First-principles data

We ran optB88-vdW on a (0 0 1)-oriented Ca3RhCu surface in Pmmn, No. 59 (d_slab = 19.4 Å) (remark: doubtful: it includes the strain energy of another functional's geometry) and found that its E_surf is 0.71 J/m^2.

We ran DFT-r2SCAN on a (10-10)-oriented CdCo2F6 surface in P-31m, No. 162 (d_slab = 13.4 Å) (remark: doubtful: the cell isn't fully relaxed) and found that its E_surf is 0.87 J/m^2.

We ran MACE-MPA-0 (machine-learned potential) on a (0 0 1)-oriented Al2GeO5 surface in Cmcm, No. 63 (d_slab = 9.4 Å) and found that its E_surf is 1.38 J/m^2.

We ran HSE12s on the (001) surface of IrSiTe in P21/c (8.7 Å film) (remark: doubtful: it includes the strain energy of another functional's geometry) and found that its E_surf is 1.20 J/m^2.

We ran r2SCAN+rVV10 on a (0 0 1)-oriented Pd2Al surface in Pnma, No. 62 (d_slab = 15.6 Å) and found that its E_surf is 2.08 J/m^2.

When the (0001) surface of Ni6Ga8Al in R-3 (9.7 Å film) is calculated with DFT-HSE06 (remark: doubtful: it includes the strain energy of another functional's geometry), the E_surf is 1.59 J/m^2.

When a (1 0 0)-oriented Y2Sc3GaN6 surface in C2/m, No. 12 (d_slab = 20.6 Å) is calculated with DFT-HSE06, the E_surf is 0.87 J/m^2.

When a (1 0 0)-oriented PuOs2Si2 surface in I4/mmm, No. 139 (d_slab = 4.1 Å) is calculated with PBEsol+SOC, the E_surf is 2.43 J/m^2.

We ran DFT-PBEsol on a (0 0 1) slab of Tl2CO3 (dithallium carbonate) in C2/m, No. 12 (d_slab = 12.8 Å) and found that its E_surf is 0.11 J/m^2.

We ran DFT-PBEsol on a (1 0 0)-oriented BaMnFeP2 surface in I-4m2, No. 119 (d_slab = 3.8 Å) and found that its E_surf is 1.44 J/m^2.

When a (0 0 1)-oriented CaIrGa4 surface in Pmma, No. 51 (d_slab = 6.9 Å) is calculated with DFT-PBEsol, the E_surf is 1.09 J/m^2.

When a (1 0 0)-oriented Cd3Zn3S4Se2 surface in C2, No. 5 (d_slab = 6.0 Å) is calculated with rev-vdW-DF2 (remark: doubtful: it includes the strain energy of another functional's geometry), the E_surf is 0.50 J/m^2.